First-principles data

nonpolar orthorhombic Pbcn ZrO2 co-doped with 6.25% Sc on the cation sublattice and 3.12% F on the anion sublattice, stress-free, one quasi-random Zr30Sc2O62F2 cell by PBEsol (remark: not checked against measurements) -> energy above the polar orthorhombic phase (Pca2_1) 109.6 meV per formula unit
P42/nmc tetragonal HfO2, Yb on 18.8% of cation sites, compensating O vacancies on 4.69% of O sites, stress-free, one quasi-random Hf26Yb6O61 cell by HSE06 on r²SCAN+rVV10 geometries (remark: the same calculation in r2SCAN+rVV10 missed its lab check; the polar phase is strongly distorted; a more distorted form of the stress-free polar phase is lower; the tetragonal cell is distorted, and is tetragonal only on average; nearer to cubic than to tetragonal) -> energy above the polar orthorhombic phase (Pca2_1) -37.3 meV per formula unit
P42/nmc tetragonal HfO2, Yb on 12.5% of cation sites, compensating O vacancies on 3.12% of O sites, stress-free, one quasi-random Hf28Yb4O62 cell by LDA (remark: the same calculation in r2SCAN+rVV10 missed its lab check; the tetragonal cell is distorted, and is tetragonal only on average) -> energy above the polar orthorhombic phase (Pca2_1) -20.7 meV per formula unit
antipolar Pbca phase of ZrO2 with 6.25% of the cations replaced by Gd, another 3.12% by Ge and 1.56% of the O atoms removed for charge compensation, stress-free, one quasi-random Zr29Gd2GeO63 cell by PBEsol (remark: not checked against measurements) -> energy above the polar orthorhombic phase (Pca2_1) -5.5 meV per formula unit
antipolar orthorhombic (Pbca) Hf0.5Zr0.5O2 with Al on 6.25% of the cation sites, compensating vacancies on 1.56% of the O sites and uncompensated vacancies on 1.56% of the O sites, stress-free, one quasi-random Hf15Zr15Al2O62 cell by r2SCAN (remark: not checked against measurements) -> energy above the polar orthorhombic phase (Pca2_1) 10.7 meV per formula unit
t-ZrO2 (space group P42/nmc) with 6.25% Al on cation sites, 1.56% compensating V_O and 1.56% uncompensated V_O, each per O site, stress-free, one quasi-random Zr30Al2O62 cell by PBEsol (remark: the same calculation in r2SCAN+rVV10 missed its lab check) -> energy above the polar orthorhombic phase (Pca2_1) 9.8 meV per formula unit
P42/nmc tetragonal HfO2, In on 12.5% of cation sites, compensating O vacancies on 3.12% of O sites, stress-free, one quasi-random Hf28In4O62 cell by HSE06 on r²SCAN+rVV10 geometries (remark: the same calculation in r2SCAN+rVV10 missed its lab check; the tetragonal cell is distorted, and is tetragonal only on average) -> energy above the polar orthorhombic phase (Pca2_1) 12.2 meV per formula unit
t-HfO2 (space group P42/nmc) with 6.25% Y on cation sites, 1.56% compensating V_O and 3.12% uncompensated V_O, each per O site, stress-free, one quasi-random Hf30Y2O61 cell by LDA (remark: the same calculation in r2SCAN+rVV10 missed its lab check; an electronic state is unsure) -> energy above the polar orthorhombic phase (Pca2_1) 10.6 meV per formula unit
tetragonal P42/nmc HfO2 with Ga and Ta substituting 12.5% and 12.5% of the cations, respectively, stress-free, one quasi-random Hf24Ga4Ta4O64 cell by r²SCAN+rVV10 (remark: this method missed its lab check; the tetragonal cell is distorted, and is tetragonal only on average) -> energy above the polar orthorhombic phase (Pca2_1) 1.4 meV per formula unit
tetragonal (P42/nmc) HfO2 with Sc on 6.25% of the cation sites and F on 3.12% of the anion sites, stress-free, one quasi-random Hf30Sc2O62F2 cell by r²SCAN+rVV10 (remark: this method missed its lab check) -> energy above the polar orthorhombic phase (Pca2_1) 78.8 meV per formula unit
P42/nmc tetragonal HfO2, Er on 18.8% of cation sites, compensating O vacancies on 4.69% of O sites, stress-free, one quasi-random Hf26Er6O61 cell by HSE06 on r²SCAN+rVV10 geometries (remark: the same calculation in r2SCAN+rVV10 missed its lab check; the polar phase is strongly distorted; the tetragonal cell is distorted, and is tetragonal only on average; nearer to cubic than to tetragonal) -> energy above the polar orthorhombic phase (Pca2_1) -47.1 meV per formula unit
Y,Ta co-doped antipolar orthorhombic Pbca Hf0.5Zr0.5O2 with 3.12% Y and 3.12% Ta on the cation sites, stress-free, one quasi-random Hf15Zr15YTaO64 cell by r²SCAN+rVV10 (remark: not checked against measurements) -> energy above the polar orthorhombic phase (Pca2_1) -17.1 meV per formula unit
m-ZrO2 (space group P21/c) with substitutional La at 6.25% and Si at 3.12% of cation sites plus charge-compensating vacancies at 1.56% of O sites, stress-free, one quasi-random Zr29La2SiO63 cell by r2SCAN (remark: not checked against measurements; the monoclinic phase is strongly distorted) -> energy above the polar orthorhombic phase (Pca2_1) -31.8 meV per formula unit
Co-doped orthorhombic Pbcn HfO2 with 6.25% of cation sites doped and charge-compensating O vacancies on 3.12% of O sites, stress-free, one quasi-random Hf30Co2O62 cell by PBEsol (remark: not checked against measurements) -> energy above the polar orthorhombic phase (Pca2_1) 85.4 meV per formula unit
tetragonal (P42/nmc) HfO2 with Sr on 6.25% of the cation sites and compensating vacancies on 3.12% of the O sites, stress-free, one quasi-random Hf30Sr2O62 cell by LDA (remark: the same calculation in r2SCAN+rVV10 missed its lab check; the tetragonal cell is distorted, and is tetragonal only on average) -> energy above the polar orthorhombic phase (Pca2_1) -21.2 meV per formula unit
Al,Ta co-doped antipolar orthorhombic Pbca ZrO2 with 6.25% Al and 6.25% Ta on the cation sites, stress-free, one quasi-random Zr28Al2Ta2O64 cell by r2SCAN (remark: not checked against measurements) -> energy above the polar orthorhombic phase (Pca2_1) 14.4 meV per formula unit